Computed values

We ran r2SCAN+D3(BJ) on Bi(Te)⁰ (site 2 of 5) in Bi3SbSTe5 (space group Cm, #8) (30-atom cell) (remark: doubtful: the moment doesn't fit the electron count, so bands are partly filled on this k-mesh) and found that its total spin magnetic moment of the cell is 0.775 μB and its largest atomic spin magnetic moment is 0.158 μB. We ran BEEF-vdW on a CoTa4P(1 0 1) slab (space group P4/mcc, #124) (5.7 Å film) and found that its electronic density of states near the Fermi level (within about 0.2 eV) is 0.948 states/eV per atom. We ran r2SCAN on the (101) surface of NbSiSb (space group P4/nmm) (6.6 Å film) and found that its surface formation energy is 1.67 J m-2. We ran r2SCAN on a δ-titanium hydride(1 1 1) slab (7.6 Å film) (remark: doubtful: the average over energy may be far from the value at the Fermi level itself, and can even change the other way) and found that its electronic density of states near the Fermi level (within about 0.2 eV) is 0.635 states/eV per atom. We ran LDA on Va(Ge)⁰ in Ag3Mg4Ge (space group R-3m, #166) (32-atom cell, from the pure elements) (remark: doubtful: it includes the strain energy of another functional's geometry) and found that its ΔEf is 0.93 eV. We ran optB88-vdW on Br(O) (site 4 of 8) in silica (SiO2) (space group C2/m, #12) (1 in 24) (remark: doubtful: it includes the strain energy of another functional's geometry) and found that its energy of substitution is 5.17 eV. We ran WC on BeZnSiGeAs4 (space group I-4) and found that its mean atomic volume is 20.6 Å3/atom. When a (10-10)-oriented film of RhAgRb2Cl6 (about 12 Å thick (on the ordered crystal's own axes)) is calculated with HISS, the calculated minimum direct energy gap is 3.767 eV. When a Pt4Rh4V(1 1 0) slab (space group I4/mmm, #139) (17.3 Å film) is calculated with PET-OMat-S (machine-learned potential), the surface formation energy is 2.02 J m-2. We ran r2SCAN+D3(BJ)-ATM on a neutral N vacancy (site 4 of 8) in Sc2InAl5N8 (space group Pm) (32-atom cell) and found that its calculated HOMO-LUMO energy gap ΔEHL is 0.000 eV. When a neutral Ir vacancy (next to 12 Ir) in WIr7 (space group Fm-3m) (32-atom cell) is calculated with r2SCAN, the mean outward NN displacement Δr around the defect is -0.003 Å and the maximum atomic displacement in the host lattice is 0.004 Å. We ran PBEsol on Y3AgAl3Ge2 (space group P-62m) and found that its formation enthalpy is -0.69 eV/atom. When a PtRb2As2(1 0 0) slab (space group Cmcm, #63) (13.2 Å film) is calculated with HSE06, the VBM depth below vacuum is 2.61 eV. When an AgHf(0 0 1) slab (space group P4/nmm, #129) (6.5 Å film) is calculated with PBEsol, the vacuum work function is 4.19 eV. We ran r2SCAN on Pt2NiCo5Fe6 (space group Amm2, #38) and found that its net spin moment is 2.02 Bohr magnetons per atom. When Mo3S4Te2 (space group Cm, #8) is calculated with vdW-DF2, the directional harmonic mean hole mass ⟨1/mh*⟩⁻¹ is 1.072 mₑ. When Va(Co)⁰ in MnCoCaGe2 (space group I-4m2, #119) (25-atom cell, from the pure elements) is calculated with r2SCAN (remark: doubtful: the run may have ended in a false, metastable or unconverged electronic or spin state), the ΔEf is 0.61 eV. We ran r2SCAN on Au substituting for Cu in Ta2CuAl5 (space group P4/mmm) (1 in 4) and found that its energy of substitution is 0.24 eV. When YRh2Zn4 (space group P42/mnm) is calculated with optB88-vdW (remark: doubtful: it includes the strain energy of another functional's geometry), the formation enthalpy is -0.47 eV/atom. We ran SevenNet-l3i5 (machine-learned potential) on Au4NiY5 (space group P4/mmm, #123) and found that its mean atomic volume is 22.9 Å3/atom. When a (100)-oriented film of GaScY (about 8 Å thick (on the ordered crystal's own axes), with In for the outermost Ga) is calculated with SG4, the electronic density of states near the Fermi level (within about 0.2 eV) is 1.594 states/eV per atom. We ran GW (G0W0 from PBEsol) on HgK2GeSe4 (space group I-42m, #121) and found that its calculated minimum direct energy gap is 2.774 eV. When Zn substituting for Al in Fe4AlSi3 (space group P4/mmm) (1 in 4) is calculated with PBEsol, the energy of substitution is 1.36 eV. When Ag(Zn) (site 2 of 3) in zinc silicate-V (space group Imma, #74) (1 in 8) is calculated with HSE06, the calculated width of the largest electronic gap close to EF is 1.793 eV, the calculated HOMO-LUMO energy gap ΔEHL is 1.793 eV, the total spin magnetic moment of the cell is 1 μB and the largest atomic spin magnetic moment is 0.508 μB. As measured, undoped Zn2SiO4 (willemite, R-3) has a band gap of 5.4 eV.